DFT results

compound & space group & case & method & result \\
\hline
monoclinic NbMo$_3$S$_3$Se$_5$ & Cm, #8 & $\mathrm{Bi_{Se}}$ (site 3 of 5), 1-in-10 replacement & rVV10 & substitution energy 1.95 eV \\
monoclinic Mg$_2$Pb$_5$S$_7$ & C2/m, #12 & $\mathrm{P_{S}}$ (site 1 of 4), 1-in-21 replacement & r²SCAN & lattice constant a 6.989 Å; lattice constant b 4.035 Å; lattice constant c 23.89 Å; mean distance from the doped site to its 6 nearest neighbours 2.800 Å; change in volume per atom -0.246 % \\